crystal	space group	theory	result
FeTi2Si2	C2/m	r²SCAN	avg. distance from Fe to its 4 NNs 2.236 Å
Y2MnFe3Ge4	C222, #21	GGA-PBEsol	avg. distance from Fe to its 4 NNs 2.340 Å
La4FeOsRh2Si8	Cm, #8	r²SCAN	avg. distance from Fe to its 4 NNs 2.332 Å; avg. distance from Os to its 4 NNs 2.413 Å